DFT results

According to r²SCAN, orthorhombic LuB3 (Pbam) has a formation energy from the elements of -0.42 eV per atom.
According to r²SCAN, tetragonal YB2C2 (P4/mbm) has a formation energy from the elements of -0.54 eV per atom.
According to r²SCAN, orthorhombic Ti8Pt5Be11 (Pmm2) has a formation energy from the elements of -0.60 eV per atom.
At the r²SCAN level, tetragonal YPa2C3 (I4_1/amd) shows a formation energy from the elements of -0.56 eV per atom.
According to r²SCAN, hexagonal NbN (niobium nitride) (P-6m2) has a formation energy from the elements of -1.33 eV per atom. In the lab, NbN (phase not stated) shows a formation enthalpy of -235.9 kJ/mol, or -1.222 eV/atom (298 K).
According to r²SCAN, monoclinic PbY2SnTa2O12 (P2/c) has a formation energy from the elements of -2.83 eV per atom.
According to r²SCAN, hexagonal ZrW2AlC2 (P6_3/mmc) has a formation energy from the elements of -0.36 eV per atom.
According to r²SCAN, Fe3Si (Fm-3m) has a formation energy from the elements of -0.20 eV per atom. In the lab, Fe3Si (Fm-3m) shows a formation enthalpy of -93.8 kJ/mol, or -0.243 eV/atom (298 K).
According to r²SCAN, orthorhombic Ti2NbC3 (Pnma) has a formation energy from the elements of -0.90 eV per atom.
At the GGA-PBEsol level, NiZnAs (F-43m) shows a formation energy from the elements of -0.25 eV per atom.
At the r²SCAN level, ZnSbP (P41) shows a formation energy from the elements of -0.12 eV per atom.
At the r²SCAN level, monoclinic Hf2Te (C2/m) shows a formation energy from the elements of -0.56 eV per atom.
At the r²SCAN level, trigonal SrCuAlSi2S7 (P3_1) shows a formation energy from the elements of -1.08 eV per atom.
At the r²SCAN level, hexagonal HfMoC2 (P6_3/mmc) shows a formation energy from the elements of -0.64 eV per atom.
According to r²SCAN, cubic In3ClF2 (P2_13) has a formation energy from the elements of -1.50 eV per atom.
According to r²SCAN, beta-tridymite silica has a formation energy from the elements of -3.00 eV per atom. As measured, SiO2 (alpha quartz, P3121) has a formation enthalpy of -910.94 kJ/mol, or -3.1471 eV/atom.
At the GGA-PBEsol level, tetragonal TiW2C (P4/nmm) shows a formation energy from the elements of -0.37 eV per atom.
According to r²SCAN, orthorhombic Nb2SiS (Pmm2) has a formation energy from the elements of -0.78 eV per atom.
According to r²SCAN, cubic Ti6Ga2N (Fm-3m) has a formation energy from the elements of -0.74 eV per atom.
At the r²SCAN level, tetragonal Ta4Ga2N (P4/mmm) shows a formation energy from the elements of -0.41 eV per atom.
According to r²SCAN, trigonal CsK2YNb2O8 (P-3m1) has a formation energy from the elements of -2.85 eV per atom.
According to r²SCAN, TaN (P-62m) has a formation energy from the elements of -1.36 eV per atom. When TaN (hexagonal) is measured, the formation enthalpy is -251 kJ/mol (298 K).
According to r²SCAN, orthorhombic CaPbO3 (calcium metaplumbate) (Pnma) has a formation energy from the elements of -1.95 eV per atom.
According to GGA-PBEsol, hexagonal Sc2Hf4Ta3 (P6_3/mcm) has a formation energy from the elements of 0.11 eV per atom.
At the GGA-PBEsol level, L12 VCo3 shows a formation energy from the elements of -0.22 eV per atom.
According to r²SCAN, rutile GeO2 (P42/mnm) has a formation energy from the elements of -1.82 eV per atom. In the lab, it shows a formation enthalpy of -138.66 kcal/mol (tetragonal, 298 K, fluorine bomb calorimetry).
According to r²SCAN, TaOs4Al3 (P4/mmm) has a formation energy from the elements of -0.55 eV per atom.
At the GGA-PBEsol level, orthorhombic Sc3P (Cmcm) shows a formation energy from the elements of -0.86 eV per atom.
At the r2SCAN+rVV10 level, Cd16O3S13 (P-4m2) shows a formation energy from the elements of -0.85 eV per atom.
At the r²SCAN level, Ti2SiC (R-3m) shows a formation energy from the elements of -0.77 eV per atom.
According to r²SCAN, monoclinic LaYScAlO6 (Pc) has a formation energy from the elements of -3.70 eV per atom.
According to r²SCAN, trigonal Ta7C3 (P-3m1) has a formation energy from the elements of -0.55 eV per atom.